First-principles data

Mo((CH$_{3}$)$_{3}$CN)2(N(CH$_{3}$)$_{2}$)2* → Mo((CH$_{3}$)$_{3}$CN)2(N(CH$_{3}$)$_{2}$)* + N(CH$_{3}$)$_{2}$* on Mo(321) at an H precoverage of 7.8 nm⁻² (slab cell with a surface area of 1.67 nm²) was studied in rev-vdW-DF2 (remark: the barrier may be far too high, as the path may not begin at the reactant's lowest pose; the saddle has no imaginary mode on a rigid slab), where its molybdenum-nitrogen distance in the activated complex (bond being broken) equals 3.06 Å, its total net Bader charge of the adsorbed species in the TS geometry equals -1.88 e and its ZPVE correction to the forward barrier height equals -0.01 eV.